compound  case  theory  remark  ¹⁷O quadrupolar coupling constant C_Q [MHz]
a-InGaZnO₄ (cooling rate 3 K/ps)  O atom (bonded to 1 In and 3 Zn; 3.76 Å from the defect) at interstitial H (charge -1; as a hydroxyl; nearest metals Ga at 2.4 Å, Ga at 2.5 Å, Zn at 2.5 Å, Ga at 2.8 Å and In at 2.8 Å)  HSE06 on r2SCAN geometries  such values missed their lab check; a learned potential made the glass; the structure isn't a minimum in HSE06; metals trap two of the electrons, and in HSE06 such forms are almost never as stable as charge +1; includes a lasting rearrangement of the glass  -2.66